Computed values

Within LC-ωPBE-D3(BJ)/SMD//B3LYP-D4 with no outer waters and a literature proton hydration energy, [Hf(OH)6]²⁻(aq) + Cl⁻(aq) + H⁺(aq) ⇌ [HfCl(OH)5]²⁻(aq) + H2O (remark: not checked against measurements, and ωB97M-V/SMD's mean absolute error on binding constants is 8.1 log units) is found to have a decimal logarithm of the equilibrium constant K at 25 °C of 16.7.

Within ωB97M-V/SMD//B3LYP-D4 with 12 explicit outer waters, the formation of [GeF4(OH)2]²⁻ from [GeF3(OH)3]²⁻ and HF in aqueous solution with release of H2O (remark: not checked against measurements, and ωB97M-V/SMD's mean absolute error on binding constants is 1.8 log units) is found to have a decimal logarithm of the equilibrium constant K at 25 °C of 5.9 and a standard reaction Gibbs energy at 25 °C of -33.9 kJ/mol.

the reaction [WO2(OH)2(H2O)2] + H4SiO4 ⇌ [WO2(H3SiO4)(OH)(H2O)2] + H2O in aqueous solution (ligand, in any protonation state: silicate) was studied in ωB97M-V/C-PCM//B3LYP-D4 with no outer waters (remark: not checked against measurements, and ωB97M-V/SMD's mean absolute error on binding constants is 8.1 log units), where its decimal logarithm of the equilibrium constant K at 25 °C equals 2.8.

Within PBE0-D3(BJ)/SMD//B3LYP-D4 with no outer waters, the reaction [MoO2(H3SiO4)(OH)(H2O)2] + H4SiO4 ⇌ [MoO2(H3SiO4)2(H2O)2] + H2O in aqueous solution (ligand, in any protonation state: silicate) (remark: not checked against measurements, and ωB97M-V/SMD's mean absolute error on binding constants is 8.1 log units) is found to have a decimal logarithm of the equilibrium constant K at 25 °C of -0.1.

the aqueous equilibrium [SiO2F2]²⁻ + HF + H2O ⇌ [SiF3(OH)3]²⁻ was studied in ωB97M-V/SMD//B3LYP-D4 with no outer waters (remark: not checked against measurements, and ωB97M-V/SMD's mean absolute error on binding constants is 8.1 log units), where its decimal logarithm of the equilibrium constant K at 25 °C equals 11.5 and its standard reaction Gibbs energy at 25 °C equals -65.5 kJ/mol.

Within ωB97M-V/C-PCM//B3LYP-D4 with no outer waters, the aqueous equilibrium [Hf(OH)6]²⁻ + C4H6O6 ⇌ [Hf(C4H3O6)(OH)3(H2O)]²⁻ + 2 H2O (ligand, in any protonation state: L-tartrate) (remark: not checked against measurements, and ωB97M-V/SMD's mean absolute error on binding constants is 8.1 log units) is found to have a decimal logarithm of the equilibrium constant K at 25 °C of 25.3.

the aqueous-phase equilibrium with reactants [VO2(H2O)4]⁺ + C6H8O7 and products [VO(C6H7O7)(OH)(H2O)]⁺ + 3 H2O (ligand, in any protonation state: citrate) was studied in ωB97M-V/SMD//B3LYP-D4 with no outer waters (remark: not checked against measurements, and ωB97M-V/SMD's mean absolute error on binding constants is 8.1 log units), where its decimal logarithm of the equilibrium constant K at 25 °C equals 3.5 and its standard reaction Gibbs energy at 25 °C equals -19.7 kJ/mol.

Within ωB97M-V/SMD//B3LYP-D4 with 12 explicit outer waters plus a DLPNO-CCSD(T) correction found without them, the aqueous equilibrium [Ta(O2)(OH)4(H2O)]⁻ + H2O2 ⇌ [Ta(O2)2(OH)2(H2O)]⁻ + 2 H2O (ligand, in any protonation state: peroxide) (remark: not checked against measurements, and ωB97M-V/SMD's mean absolute error on binding constants is 1.8 log units) is found to have a decimal logarithm of the equilibrium constant K at 25 °C of 8.3.

the aqueous-phase reaction [Hf(OH)2(H2O)6]²⁺ + H2O2 → [Hf(HO2)(OH)(H2O)5]²⁺ + 2 H2O (ligand, in any protonation state: peroxide) was studied in ωB97M-V/C-PCM//B3LYP-D4 with no outer waters (remark: not checked against measurements, and ωB97M-V/SMD's mean absolute error on binding constants is 8.1 log units), where its decimal logarithm of the equilibrium constant K at 25 °C equals 3.9.

Within ωB97M-V/C-PCM//B3LYP-D4 with no outer waters, the reaction [Sn(OH)4(H2O)2] + NH3 ⇌ [Sn(NH3)(OH)4(H2O)] + H2O in aqueous solution (remark: not checked against measurements, and ωB97M-V/SMD's mean absolute error on binding constants is 8.1 log units) is found to have a decimal logarithm of the equilibrium constant K at 25 °C of 4.8.

Within ωB97M-V/SMD//B3LYP-D4 with 12 explicit outer waters plus a DLPNO-CCSD(T) correction found without them, the aqueous equilibrium [HfCl3(OH)3]²⁻ + Cl⁻ + H⁺ ⇌ [HfCl4(OH)2]²⁻ + H2O (remark: not checked against measurements, and ωB97M-V/SMD's mean absolute error on binding constants is 1.8 log units) is found to have a decimal logarithm of the equilibrium constant K at 25 °C of 2.6.

Within PBE0-D3(BJ)/SMD//B3LYP-D4 with 12 explicit outer waters, the aqueous equilibrium [Ti(H3SiO4)(OH)3(H2O)2] + H4SiO4 ⇌ [TiO(H3SiO4)2(H2O)2] + 2 H2O (ligand, in any protonation state: silicate) (remark: not checked against measurements, and ωB97M-V/SMD's mean absolute error on binding constants is 1.8 log units) is found to have a decimal logarithm of the equilibrium constant K at 25 °C of 6.8.